Calculations on CdAl4As4S in Cm with G0W0 with spin-orbit coupling yield a computed band gap of 2.75 eV.